CsRbAu2 in Fm-3m, cubic by PET-OMAD-S (machine-learned potential) -> bulk modulus B 16 GPa